DFT results

InNaTe (Cmcm) was studied in r2SCAN meta-GGA, where its bulk modulus B$_{0}$ equals 26 GPa.

V$_{8}$Ag$_{7}$GdO$_{8}$F$_{32}$ (P1) was studied in r2SCAN meta-GGA, where its bulk modulus B$_{0}$ equals 33 GPa.

Hf$_{6}$Ra$_{2}$N$_{9}$ (P$\bar{3}$1m) was studied in r2SCAN meta-GGA, where its bulk modulus B$_{0}$ equals 152 GPa.

Ta$_{3}$HfIn$_{3}$Ba$_{5}$O$_{18}$ (P2$_{1}$/m) was studied in r2SCAN meta-GGA, where its bulk modulus B$_{0}$ equals 163 GPa.

Within r²SCAN+rVV10, SiTeS (Cc) is found to have a bulk modulus B$_{0}$ of 25 GPa.

Rh3Sn4Sb3O20 (Cmm2) was studied in DFT-LDA, where its bulk modulus B$_{0}$ equals 226 GPa.

Within r2SCAN meta-GGA, Ta$_{3}$Ca$_{2}$C$_{5}$ (P2/m) is found to have a bulk modulus B$_{0}$ of 168 GPa.

Cd2Sb2O7 (Imma) was studied in r²SCAN+rVV10, where its bulk modulus B$_{0}$ equals 177 GPa.

Cd$_{4}$Hg$_{3}$Se$_{4}$S$_{3}$ (I$\bar{4}$m2) was studied in r²SCAN+rVV10, where its bulk modulus B$_{0}$ equals 57 GPa.

Within r²SCAN+U+rVV10, Mo$_{2}$Ta$_{2}$Co$_{6}$O$_{17}$ (R32) is found to have a bulk modulus B$_{0}$ of 81 GPa.

Hf2AuC (Cmcm) was studied in r2SCAN meta-GGA, where its bulk modulus B$_{0}$ equals 181 GPa.

Within r²SCAN+rVV10, Al$_{2}$MgON$_{2}$HF (P$\bar{3}$m1) is found to have a bulk modulus B$_{0}$ of 67 GPa.